Simulation summary

[PBEsol] Ge2O8SiZr (Pm): direction-averaged hole mass mh (harmonic mean) = 1.554 m0
[PBE+D3(BJ)] GaInSeTe (Cm), two-dimensional (2D) nanosheet, 3-layer: direction-averaged hole mass mh (harmonic mean) = 1.345 m0
[PBE+D3] Al5As2InP4 (Cm): direction-averaged hole mass mh (harmonic mean) = 0.277 m0, energy of mixing ΔE_mix (reference states: In3P2As and Al3P2As, both in space group Cm) = 19.99 meV atom⁻¹
[PBEsol] AlGaIn2O6 (Pm): direction-averaged hole mass mh (harmonic mean) = 1.520 m0, energy of mixing ΔE_mix (reference states: GaAl3O6 and GaIn3O6, both in space group Pm) = 88.07 meV atom⁻¹